compound  symmetry  system  theory  remark  result
TaCu$_{2}$LiSe$_{4}$  P$\bar{4}$2m  arsenic at the selenium position, 1 out of 16  MACE-MPA-0 (machine-learned potential)  -  substitution energy 1.58 eV
PdKCsH$_{6}$  F$\bar{4}$3m  -  WC  -  formation energy -0.27 eV per atom
Zr3S  I-4  (110) surface, 15.2 Å film  DFT-PBEsol  -  work function 3.29 eV
CrMoTa$_{2}$N$_{4}$  P$\bar{6}$m2  -  DFT-HSE06  doubtful: it includes the strain energy of another functional's geometry  formation energy -0.48 eV per atom
TaS2  -  As substituting for S in a sheet, 1 in 24  DFT-PBEsol  doubtful  substitution energy 1.77 eV
BiMg$_{2}$Li$_{2}$As  P$\bar{4}$m2  indium at the magnesium position, 1 out of 8  DFT-HSE06  doubtful: it includes the strain energy of another functional's geometry  substitution energy 1.61 eV
Ir2CoAl  P3m1  (11-20) surface, 5.4 Å film  DFT-r2SCAN  doubtful  surface energy 2.46 J/m²
Cu6ZnGa  P-6m2  Si substituting for Ga, 1 in 6  HISS  -  density of states within about 0.4 eV of the Fermi level 0.220 states/eV per atom
WFeO$_{4}$Cl  P4/nmm  2D sheet, 2 monolayers  TASK  not the ground state  computed band gap 2.39 eV
Cu$_{2}$Ba$_{2}$SO$_{3}$  Fmmm  -  DFT-r2SCAN  -  elastic Debye temperature 341.9 K
TaZr$_{3}$Se$_{8}$  -  neutral selenium-site vacancy (site 3 of 4) in a sheet, 36-atom host supercell, chemical potentials taken from the elemental phases  PET-OMat-S (machine-learned potential)  -  formation energy 2.44 eV
Al$_{2}$YbSi$_{2}$  P$\bar{3}$m1  -  DFT-PBEsol  doubtful: the average over energy may be far from the value at the Fermi level itself, and can even change the other way  density of states within about 0.4 eV of the Fermi level 2.361 states/eV per atom
W2NCl8  P-1  S substituting for Cl (site 4 of 4), 1 in 24  rVV10  doubtful: the average over energy may be far from the value at the Fermi level itself, and can even change the other way  density of states within about 0.4 eV of the Fermi level 0.481 states/eV per atom
AuAg3In8  Pm-3m  -  DFT-r2SCAN  -  formation energy -0.12 eV per atom
Pt$_{4}$Zr$_{3}$Si$_{4}$  C2/m  bismuth at the silicon position (next to 6 Pt and 3 Zr), 1 out of 12  DFT-HSE06  doubtful: it includes the strain energy of another functional's geometry  substitution energy 3.06 eV
PtCo$_{2}$Si$_{2}$(1 0 0)  P4/mbm  16.5 Å thick film  DFT-r2SCAN  doubtful: a missing or small moment may come from starting with too little spin, or none  mean distance to the nearest neighbour 2.348 Å; distance between the film's outermost nuclei 15.09 Å; shortest distance between two atoms 2.260 Å